First-principles data

formula & space group & method & remark & result \\
\hline
V8MoRu2 & C2/m & r2SCAN meta-GGA & - & mean interband ε″ (800–2500 nm) 51 \\
GdScBr6 & C2, no. 5 & r2SCAN+rVV10 & - & V_zz at the Gd nucleus 3.30 ×10²¹ V/m²; EFG asymmetry parameter η at the Gd site 0.39; magnitude of e²qQ/h at the Gd site 101 MHz; highest nuclear quadrupole resonance frequency of gadolinium 51.9 MHz; V_zz at the Sc nucleus -0.28 ×10²¹ V/m²; EFG asymmetry parameter η at the Sc site 0.51 \\
Sr4BiPO & I4mm, no. 107 & r2SCAN shifted to the HSE06 gap + SOC & - & refractive index for 589 nm light polarised normal to the c axis 3.13; refractive index at 589 nm for light polarized along c 3.12 \\
Y3Zn3Ga & Imm2, no. 44 & r2SCAN meta-GGA & - & electronic density of states at the Fermi level N(E_F) 0.75 per eV per atom \\
KUSbO6 & Ima2, no. 46 & r2SCAN meta-GGA & - & mean Bader atomic volume of potassium 21.4 Å^3; mean Bader atomic volume of uranium 14.3 Å^3; mean Bader atomic volume of antimony 9.0 Å^3; mean Bader atomic volume of oxygen 16.1 Å^3 \\
Sc2CoIr & P4/mmm & r2SCAN meta-GGA & - & ρλ along the worst axis 24.5 ×10⁻¹⁶ Ω m²; transport spin polarization 12 % \\
LiRhP & P4/nmm, no. 129 & r2SCAN meta-GGA & - & rhodium 4d density of states at the Fermi energy per eV per rhodium atom 1.08; phosphorus 3p density of states at the Fermi energy per eV per phosphorus atom 0.67 \\
Hg3PaTe2Cl6 & P21/c, no. 14 & r2SCAN+rVV10 & - & local magnetic moment on Pa 0.92 μ_B \\
Ca2LaAu6 & P6/mmm, no. 191 & r2SCAN meta-GGA & - & V_zz at the Ca nucleus 0.18 ×10²¹ V/m²; EFG asymmetry parameter η at the Ca site 0.00; magnitude of e²qQ/h at the Ca site 0.175 MHz; highest nuclear quadrupole resonance frequency of calcium 0.037 MHz; V_zz at the La nucleus 2.88 ×10²¹ V/m²; EFG asymmetry parameter η at the La site 0.00 \\
Sm2Mo4O15 & P-1, no. 2 & HSE06 hybrid DFT & 4f levels left out & calculated lowest direct bandgap 3.88 eV \\
PuSe & R-3m & r2SCAN meta-GGA & - & formation energy -1.94 eV/atom \\
CsK2Fe3(P2O7)2Cl & P-1 & r2SCAN+U shifted to the HSE06 gap & - & refractive index at 589 nm for light polarized at 6° to b 1.64; refractive index n for 589 nm light polarised almost normal to the a–b plane 1.66; n (λ = 589 nm, E at 5° to a) 1.68 \\
Cu5Mn2(PO4)4(OH)2 & P-1, no. 2 & r2SCAN+U & - & stiffness coefficient c45 2.1 GPa; stiffness coefficient c46 7.3 GPa; stiffness coefficient c56 -8.5 GPa \\
Hf3Ir3GaGe2 & P-62m, no. 189 & r2SCAN meta-GGA & - & magnitude of e²qQ/h at the Ga site 32.7 MHz; highest nuclear quadrupole resonance frequency of gallium 16.3 MHz; V_zz at the Ge nucleus -1.95 ×10²¹ V/m²; EFG asymmetry parameter η at the Ge site 0.00; magnitude of e²qQ/h at the Ge site 9.25 MHz; highest nuclear quadrupole resonance frequency of germanium 1.54 MHz \\
Y2Pd4GaAl3 & P-4m2, no. 115 & r2SCAN meta-GGA & - & unscreened intraband plasma energy 5.22 eV; lowest principal unscreened plasma frequency 4.05 eV; lowest plasmon energy 13.80 eV; negative of the ratio of the real to the imaginary part of the permittivity at 633 nm 1.2; solar absorptance α_s (opaque) 31 %; visible transmittance T_vis at a film thickness of 10 nm 46 % \\
NaMnPaN3 & C2/m, no. 12 & r2SCAN meta-GGA & - & d_NN(Mn–N) 1.90 angstrom; d_NN(Pa–N) 2.29 angstrom; d_NN(Na–N) 2.53 angstrom \\